Simulation summary

- ferroelectric LiTaO3 (space group R3c), (11-20) surface, 7.7 Å film: DFT-PBE (remark: doubtful: it includes the strain energy of another functional's geometry) surface energy 1.3 J/m²
- (0001)-oriented Na3As-type Na₃Sb surface, thickness t = 9.5 Å: DFT-r2SCAN (remark: doubtful: it includes the strain energy of another functional's geometry) surface energy 0.3 J/m²
- eta-AuSn4 (space group Ccce), (001) surface, 6.7 Å film: DFT-PBE surface energy 0.4 J/m²
- (112̄0)-oriented ordered AlP₀.₅As₀.₅ surface (space group R3m), thickness t = 7.9 Å: PBE+D3 (remark: doubtful: it includes the strain energy of another functional's geometry) surface energy 1.0 J/m²
- (101̄1)-oriented TiO₂ surface (space group P6₂22), thickness t = 3.9 Å: CHGNet 0.3.0 (machine-learned potential) surface energy 0.6 J/m²; vs experimental value: TiO2 (rutile, P42/mnm): mean surface energy = 2.2 J/m² (calorimetry)
- (001)-oriented tetragonal GeO₂ surface, thickness t = 4.3 Å: DFT-r2SCAN (remark: doubtful: it includes the strain energy of another functional's geometry) surface energy 2.6 J/m²
- HfSiC2 (space group R3m), (11-20) surface, 9.8 Å film: PET-OMAD-S (machine-learned potential) surface energy 1.4 J/m²
- (100)-oriented TiVO₄ surface (space group P4̄2₁m), thickness t = 4.6 Å: DFT-r2SCAN (remark: doubtful: it includes the strain energy of another functional's geometry) surface energy 0.9 J/m²
- (112̄0)-oriented Be₂BiI surface (space group P3m1), thickness t = 10.3 Å: DFT-PBE (remark: doubtful: it includes the strain energy of another functional's geometry) surface energy -0.1 J/m²
- ScBSe3 (space group I-4m2), (100) surface, 7.2 Å film: PET-MAD-S 1.6 (machine-learned potential) surface energy 0.3 J/m²
- zinc-blende CdS (space group F-43m), (110) surface, 4.2 Å film: PW91 (remark: doubtful: it includes the strain energy of another functional's geometry) surface energy 0.4 J/m²
- (110)-oriented B2 TaW surface, thickness t = 11.5 Å: DFT-r2SCAN (remark: doubtful: it includes the strain energy of another functional's geometry) surface energy 3.1 J/m²
- (110)-oriented L10 PtNi surface, thickness t = 7.6 Å: DFT-PBEsol surface energy 2.4 J/m²
- (112̄0)-oriented ferroelectric LiNbO₃ surface, thickness t = 7.7 Å: DFT-PBE (remark: doubtful: it includes the strain energy of another functional's geometry) surface energy 1.1 J/m²
- (112̄0)-oriented AgCuCl₂ surface (space group P3m1), thickness t = 7.9 Å: DFT-PBEsol (remark: doubtful: it includes the strain energy of another functional's geometry) surface energy 0.0 J/m²
- (110)-oriented C49 HfSi₂ surface, thickness t = 10.7 Å: DFT-r2SCAN (remark: doubtful: it includes the strain energy of another functional's geometry) surface energy 1.9 J/m²
- (110)-oriented rocksalt SrTe surface, thickness t = 11.7 Å: vdW-DF (remark: doubtful: it includes the strain energy of another functional's geometry) surface energy 0.7 J/m²
- (112̄0)-oriented InAlNSb surface (space group R3m), thickness t = 5.8 Å: DFT (LDA) surface energy 0.6 J/m²
- MgO (space group Fm-3m), (001) surface, 12.6 Å film: PET-OMAD-S (machine-learned potential) surface energy 1.0 J/m²; vs experimental value: surface energy = 1.2 J/m² ((001) face, extrapolated to 0 K, cleavage or contact angle)
- In2GaP2As (space group Imm2), (010) surface, 18.4 Å film: rev-vdW-DF2 (remark: doubtful: it includes the strain energy of another functional's geometry) surface energy 0.8 J/m²
- half-Heusler YNiBi (space group F-43m), (110) surface, 13.5 Å film: DFT-r2SCAN surface energy 1.2 J/m²
- (110)-oriented Heusler TiRu₂Al surface (space group Fm3̄m), thickness t = 17.0 Å: DFT (LDA) (remark: doubtful: it includes the strain energy of another functional's geometry) surface energy 2.7 J/m²
- (100)-oriented Si₂CGe surface (space group Pmn2₁), thickness t = 5.0 Å: DFT-r2SCAN (remark: doubtful: it includes the strain energy of another functional's geometry) surface energy 1.1 J/m²
- (100)-oriented HfCoNiSi₂ surface (space group I4̄m2), thickness t = 3.7 Å: DFT-PBEsol surface energy 2.4 J/m²
- (100)-oriented Li₃Mo₂AlO₆ surface (space group C2/m), thickness t = 13.5 Å: DFT (LDA) surface energy 2.7 J/m²
- (100)-oriented Cd₂MgSe₃ surface (space group I4̄m2), thickness t = 4.3 Å: DFT (LDA) (remark: doubtful: it includes the strain energy of another functional's geometry) surface energy 0.4 J/m²
- (112̄0)-oriented In₂GaAl₂P₅ surface (space group R3m), thickness t = 4.0 Å: DFT-PBE surface energy 0.5 J/m²
- (010)-oriented IrPtGe₂ surface (space group Pmc2₁), thickness t = 18.8 Å: DFT (LDA) (remark: doubtful: it includes the strain energy of another functional's geometry) surface energy 2.0 J/m²
- (100)-oriented ordered Ta₀.₅Nb₀.₅P surface (space group Imm2), thickness t = 6.7 Å: DFT-PBE surface energy 2.6 J/m²
- VO₂(R), (001) face, thickness t = 4.2 Å: DFT-PBEsol surface energy 1.7 J/m²
- Ag2In3 (space group P-3m1), (10-10) surface, 4.1 Å film: PET-OMat-S (machine-learned potential) surface energy 0.6 J/m²
- YTaC2 (space group R-3m), (11-20) surface, 9.7 Å film: DFT-PBE (remark: doubtful: it includes the strain energy of another functional's geometry) surface energy 2.4 J/m²